| crystal | system | functional | remark | activation barrier (largest rise from a minimum to a saddle) [eV] | transition-state energy (relative to the separated reactants) [eV] | reverse barrier (largest rise from a minimum to a saddle) [eV] |
|---|---|---|---|---|---|---|
| α-cristobalite SiO2(101) with 4.9 single silanols per nm² | reaction O-H* + SiMe3(NMe2) + NH3 → O-SiMe3* + HNMe2 + NH3 (first ligand exchange), 1.63 nm² cell | RPBE//r2SCAN+rVV10 | r2SCAN+rVV10 missed its lab check on barriers; the saddle covers only part of the step | 1.16 | 0.90 | 2.11 |